{"compound": "near-interface O vacancy in Al₂SiO₅/GaN(0001)", "system": "1.5 Å into the amorphous Al2SiO5 from interface 2, the N face, (000-1), of GaN against Al2SiO5, at a site bonded to 2 Al + 1 Si, Fermi level at the VBM of GaN, against O2 molecules", "method": "HISS", "remark": "one site in one model; the defect moves or rebonds away from this site; its rebonding leaves an atom further out short of a bond; a lower structure may be missing; not checked against measurements", "ΔEf, charge state +2 [eV]": -1.39}
{"compound": "CHCCO adsorbed on Rh(100)", "method": "r²SCAN+rVV10//rev-vdW-DF2", "remark": "the same calculation in rev-vdW-DF2 missed its lab check", "ΔE_form with CH₄, H₂O and H₂ gases as the energy reference [eV]": 3.73}